{"formula": "cubic CdMg3Te4", "sg": "P-43m", "case": "B_Te center, chemically ordered alloy", "xc": "r2SCAN+rVV10 with HSE06 band edges", "remark": "a further charge may be stable", "lowest stable charge [e]": -2}
{"formula": "monoclinic Al7GaN8", "sg": "Cm", "case": "Sr_Al center, alloy with ordered site occupancy, 2a crystallographic site with 4 adjacent nitrogen atoms, 1.90 Å away on average", "xc": "DFT-HSE06", "remark": "a lower state may be missing; a further charge may be stable; not checked against measurements", "lowest stable charge [e]": -1}
{"formula": "cubic SrTiO3", "sg": "Pm-3m", "case": "Mn on Sr's site", "xc": "DD-RSH-CAM", "remark": "a further charge may be stable; this method missed its lab check", "lowest stable charge [e]": 0.00}
{"formula": "InAl3P4", "sg": "P-43m", "case": "Ir on In's site, an ordered alloy", "xc": "DD-RSH-CAM", "remark": "a charge may not be stable", "lowest stable charge [e]": -2}